perturbation theory (r2SCAN) predicts that orthorhombic Mg<sub>4</sub>ZnSe<sub>5</sub> (Cmc2<sub>1</sub>) (temperature: 900, bands: hse06, carriers: holes, doping: 19) has an electronic permittivity, as AMSET was given it of 4.6.

perturbation theory (r2SCAN) predicts that cubic Si<sub>3</sub>As<sub>4</sub> (P-43m) has an electronic permittivity, as AMSET was given it of 13.5.

perturbation theory (r2SCAN) predicts that Ag2MgGeS4 (P-42m) has an electronic permittivity, as AMSET was given it of 5.8.

perturbation theory (r2SCAN) predicts that monoclinic Cu<sub>2</sub>CdGeTe<sub>2</sub>S<sub>2</sub> (C2) has an electronic permittivity, as AMSET was given it of 11.3.